DFT results

With HSE06-D3(BJ)//r2SCAN+rVV10 with a ωB97M-V cluster correction, we obtain for the reaction F* + H* → HF(g) (recombinative desorption) at facing atoms of two dimer rows (Si-F and Si-H) on otherwise hydrogen-covered, 2×1-reconstructed (001) surface of silicon (in-plane supercell area of 2.36 nm²) (remark: not checked against measurements) an E_adsorbed products − E_reactants, before desorption of 3.51 eV.
Calculations on the surface reaction cyclo[C(CH2CO)CHCHCHCH](ads) → cyclo[C(CH2C)CHCHCHCH](ads) + O(ads) on Ir(100) with rev-vdW-DF2 (remark: not checked against measurements) yield a reaction energy with each species adsorbed separately of 0.01 eV.
Calculations on the surface reaction of adsorbed ScI2 with adsorbed H, giving adsorbed ScI and HI, on the mixed Sc/Si-terminated (010) face of ScSi with axes ordered c < a < b with optB88-vdW//rev-vdW-DF2 (remark: this method puts whole depositions too far uphill) yield a reaction energy with each species adsorbed separately of 3.13 eV.
Calculations on the reaction SiH3CH3* → CH3* + SiH3* on Ni-terminated δ-Ni2Si(100) (axes b < a < c) precovered with 2.9 CH2CHCH2 per nm² (in-plane cell area 1.05 nm²) with r2SCAN+rVV10//rev-vdW-DF2 (remark: not checked against measurements; the layer rearranges into a higher form than its reference, and a lower one may exist) yield a reaction energy with each species adsorbed separately of 0.28 eV.
Calculations on the reaction of adsorbed cyclo[C(CHCH3)CHCHCHCH] with adsorbed O to adsorbed cyclo[C(CHCH2)CHCHCHCH] and OH on Rh(100) with optB88-vdW//rev-vdW-DF2 (remark: not checked against measurements) yield a reaction energy with each species adsorbed separately of -0.32 eV.
With RPBE//rev-vdW-DF2, we obtain for the reaction SiF3N(CH3)2* → N(CH3)2* + SiF3* on Si-terminated HfSi(210) (axes b < c < a) (remark: not checked against measurements) a reaction energy with each species adsorbed separately of -0.30 eV.
With r2SCAN+rVV10, we obtain for the reaction Ge-Se + H2O → Ge-OH + H-Se of one molecule with one Ge-Se bond in amorphous-phase GeSe (one Ge–Se–Ge linkage of 94° picked for low TS energy, reacting bond 2.43 Å, with 2 Se and 2 Ge on the attacked Ge and 2 Ge on the leaving Se) (remark: this method missed its lab check on reaction energies; a learned potential made the glass) a product-state energy with the free molecule plus empty glass as the zero of energy (negative = more stable) of 0.23 eV.
With r2SCAN+rVV10//rev-vdW-DF2, we obtain for the reaction CH3* → CH2* + H* on Ru(10-15) precovered with 7.4 CH3 per nm² (1.35 nm² cell) (remark: not checked against measurements) a reaction energy with each species adsorbed separately of -0.27 eV.